Calculated properties

At the RPBE on rescaled r2SCAN geometries level, F bound to the Ru vacancy in ruthenium aluminide (RuAl) [Pm-3m] (F next to 2 Al and 2 Ru) (remark: not checked against measurements) shows an interstitial F–vacancy binding energy without zero-point correction (positive = attractive) of 2.94 eV and a trapping energy of interstitial fluorine at the vacancy (positive if trapping is favourable, including r2SCAN zero-point energy) of 2.96 eV.
At the HSE06-D3//r2SCAN+rVV10 level, atomic N adsorbed on bare α-quartz SiO2(0001), closed by siloxane bridges (coverage 0.70 per nm²) (remark: not checked against measurements; at best metastable, as a reacted form is lower in r2SCAN+rVV10) shows a ΔE_ads (negative means binding) of -0.07 eV and an adsorption energy with respect to 1/2 N2(g) of 4.84 eV.
At the r2SCAN+rVV10 level, the etch step (*N)2TiF2 + H2O(g) → (*N)TiF2(OH) + *NH (H2O breaking the Ti-N back bond; once the site has reacted with 1 HF; Ti in place of the reacting Si atom; the site also has a dative bond to *NH2) on β-phase Si3N4 (0001) surface functionalized with NH2 at 6.0 groups/nm² and NH at 6.0 groups/nm² (1.50 nm² cell) (remark: charges from the smooth valence density) shows a Bader effective charge of the reacting Ti atom at the reaction's saddle point of 2.30 e, a Bader effective charge of the reacting N atom at the reaction's saddle point of -2.07 e, a Bader effective charge of the reacting O atom at the reaction's saddle point of -1.26 e and a Bader effective charge of the reacting H atom at the reaction's saddle point of 0.55 e.
According to optB88-vdW//rev-vdW-DF2, the reaction Co(Cp)* → Co* + (Cp)* on Co(0001) (remark: this method puts whole depositions too far uphill) has a reaction energy relative to isolated adsorbed species, without coadsorbate interactions of 0.24 eV.
According to DFT-r2SCAN, substitutional N on the O site next to substitutional N on the O site in IGZO (InGaZnO4) [P2/m] (Ga and Zn ordered in rows, charge +2, C1 symmetry, local vibrational mode: the only one, mainly a stretch of N-N) (remark: its lab check passed, but had no case like this; the ground state's spin is unsure) has a harmonic wavenumber shift Δν for double ¹⁵N-for-¹⁴N substitution of the defect's two nitrogen atoms of -45.5 cm^-1.
At the DFT-HSE06 level, wurtzite AlN with a La cation site fraction of 25% and every dopant column along c fully occupied (stress-free, Al36La12N48 cell) (remark: the same calculation in r2SCAN+rVV10 missed its lab check) shows an optical dielectric constant normal to the c-axis of 5.32 and an electronic contribution-only relative permittivity ε∞,33, 3 ∥ c of 5.14.
According to PBEsol on HSE06 geometries, Zn at a substitutional site next to C at a substitutional site in silicon (Si) (charge 0, spin 1, about C3v symmetry, nucleus: Zn with 1 C at 2.08 Å and 3 Si at 2.55 to 2.56 Å, part of the defect, 2.55 Å from the atom with the most spin) (remark: the isotropic part lacks core polarization) has an isotropic hyperfine coupling constant of ⁶⁷Zn of -5.67 MHz and a ⁶⁷Zn anisotropic hyperfine constant b (A∥ = a + 2b) of -2.83 MHz.
According to DFT-HSE06, a Si dangling bond (backed by three Si, a centre of the Pb family) near the interface of Si(001)/Si2N2O system (0.8 Å into the Si from interface 1, total charge +1, reaction: Si-H + H on an anion → bare Si + H2) (remark: one path at one site in one model; the H2 is bound to the site; this method missed its lab check) has a forward activation energy of 0.56 eV, a reverse activation energy of 0.40 eV and a reaction energy, ΔE of 0.16 eV.